First-principles data

[HSEsol] sapphire (alumina), substitutional Na on the Al site, lowest-energy configuration for each charge state (remark: the supercell may bias an open shell's anisotropy; not checked against measurements): strain derivative of the formation energy in charge state 0 under tensile biaxial strain in the (001) plane = -206 meV/%, strain derivative of the defect formation energy for uniaxial stress along [100] (tensile strain positive), charge state 0, minimum over defect orientations = -89 meV/%, strain derivative of the defect formation energy for uniaxial stress along [100] (tensile strain positive), charge state 0, maximum over defect orientations = -43 meV/%
[DFT-HSE06] InGaZnO4 (P2/m), vacancy of Zn next to a vacancy of Zn, with its cations ordered, in its lowest form at each charge (remark: the pair may not be bound; the supercell may bias an open shell's anisotropy; not checked against measurements): dΔE_f/dε for (001) in-plane biaxial strain (positive in tension), q = -3, εF = 0 at the VBM = -208 meV/%, strain derivative of the defect formation energy under uniaxial tension along [100], charge state -3, Fermi level at the VBM = -52 meV/%
[DFT-HSE06] beta-silicon nitride, substitutional P on the Si site adjacent to an interstitial O atom, lowest-energy configuration for each charge state (remark: the supercell may bias an open shell's anisotropy; not checked against measurements): strain derivative of the formation energy in charge state 0 under tensile biaxial strain in the (001) plane = -225 meV/%, strain derivative of the defect formation energy for uniaxial stress along [100] (tensile strain positive), charge state 0, minimum over defect orientations = -90 meV/%, strain derivative of the defect formation energy for uniaxial stress along [100] (tensile strain positive), charge state 0, maximum over defect orientations = -43 meV/%
[DFT-HSE06] zinc oxide, substitutional Li on the Zn site adjacent to a vacancy on the Zn sublattice, lowest-energy configuration for each charge state (remark: the pair may not be bound; not checked against measurements): dΔE_f/dε for (001) in-plane biaxial strain (positive in tension), q = -3, εF = 0 at the VBM = -19 meV/%, strain derivative of the defect formation energy under uniaxial tension along [100], charge state -3, Fermi level at the VBM = -5 meV/%
[DFT-r2SCAN] monoclinic HfO2 (P21/c), Ti on Hf's site next to interstitial O, in its lowest form at each charge (remark: the supercell may bias an open shell's anisotropy; not checked against measurements): dΔE_f/dε for (001) in-plane biaxial strain (positive in tension), q = +1, εF = 0 at the VBM = 70 meV/%, strain derivative of the defect formation energy under uniaxial tension along [100], charge state +1, Fermi level at the VBM = 0 meV/%
[HSEsol] rutile tin dioxide (#136), substitutional Y on the Sn site, lowest-energy configuration for each charge state (remark: the supercell may bias an open shell's anisotropy; not checked against measurements): strain derivative of the formation energy in charge state 0 under tensile biaxial strain in the (001) plane = -148 meV/%, ∂E_form/∂ε for [100] uniaxial loading with free lateral relaxation, tensile strain positive, charge 0 = -29 meV/%
[DFT-r2SCAN] quartz (silica) (#154), substitutional Hg on the Si site, lowest-energy configuration for each charge state (remark: the supercell may bias an open shell's anisotropy; not checked against measurements): dΔE_f/dε for (001) in-plane biaxial strain (positive in tension), q = -1, εF = 0 at the VBM = -123 meV/%, rate of change of the formation energy with uniaxial-stress tensile strain along [100], q = -1, Fermi energy at the valence band edge, lowest value over orientations = -64 meV/%, maximum strain derivative of the defect formation energy over orientations, uniaxial tension along [100], charge state -1, Fermi level at the VBM = -26 meV/%
[DFT-r2SCAN] MgO (Fm-3m), Sc on Mg's site, in its lowest form at each charge (remark: the supercell may bias an open shell's anisotropy; not checked against measurements): minimum dE_f/dε over defect orientations for biaxial tensile strain in the (001) plane, charge state 0 = -123 meV/%, max. slope of formation energy vs. (001) biaxial tensile strain across orientational variants of the defect, charge 0 = -77 meV/%, strain derivative of the defect formation energy for uniaxial stress along [110] (tensile strain positive), charge state 0, minimum over defect orientations = -59 meV/%, strain derivative of the defect formation energy for uniaxial stress along [110] (tensile strain positive), charge state 0, maximum over defect orientations = -36 meV/%
[DFT-HSE06] beta-gallium oxide (#12), substitutional C on the O site, lowest-energy configuration for each charge state (remark: the supercell may bias an open shell's anisotropy; not checked against measurements): dΔE_f/dε for (001) in-plane biaxial strain (positive in tension), q = -1, εF = 0 at the VBM = -154 meV/%, strain derivative of the defect formation energy under uniaxial tension along [100], charge state -1, Fermi level at the VBM = -27 meV/%
[DFT-r2SCAN] sinoite (disilicon dinitride oxide), vacancy on the Si sublattice adjacent to an interstitial H atom, lowest-energy configuration for each charge state (remark: the supercell may bias an open shell's anisotropy; not checked against measurements): dΔE_f/dε for (001) in-plane biaxial strain (positive in tension), q = -2, εF = 0 at the VBM = -98 meV/%, strain derivative of the defect formation energy under uniaxial tension along [100], charge state -2, Fermi level at the VBM = -76 meV/%
[DFT-r2SCAN] hexagonal La2O3 (P-3m1), Al on La's site, in its lowest form at each charge (remark: the supercell may bias an open shell's anisotropy; not checked against measurements): dΔE_f/dε for (001) in-plane biaxial strain (positive in tension), q = +1, εF = 0 at the VBM = 238 meV/%, rate of change of the formation energy with uniaxial-stress tensile strain along [100], q = +1, Fermi energy at the valence band edge, lowest value over orientations = 13 meV/%, maximum strain derivative of the defect formation energy over orientations, uniaxial tension along [100], charge state +1, Fermi level at the VBM = 62 meV/%
[DFT-r2SCAN] monoclinic HZO (#7), substitutional W on the Hf site adjacent to a vacancy on the Hf sublattice, ordered alloy, ground-state structure in each charge state (remark: the supercell may bias an open shell's anisotropy; not checked against measurements): dΔE_f/dε for (001) in-plane biaxial strain (positive in tension), q = -3, εF = 0 at the VBM = -41 meV/%, strain derivative of the defect formation energy under uniaxial tension along [100], charge state -3, Fermi level at the VBM = 39 meV/%
[DFT-HSE06] bixbyite indium oxide, substitutional Rh on the In site, lowest-energy configuration for each charge state (remark: the supercell may bias an open shell's anisotropy; not checked against measurements): biaxial strain coefficient of the defect formation energy ((001) plane, tensile positive), lowest value over all orientations, charge state +1, Fermi energy at the valence-band edge = 67 meV/%, max. slope of formation energy vs. (001) biaxial tensile strain across orientational variants of the defect, q = +1, EF = VBM = 87 meV/%, rate of change of the formation energy with uniaxial-stress tensile strain along [110], q = +1, Fermi energy at the valence band edge, lowest value over orientations = 16 meV/%, maximum strain derivative of the defect formation energy over orientations, uniaxial tension along [110], charge state +1, Fermi level at the VBM = 40 meV/%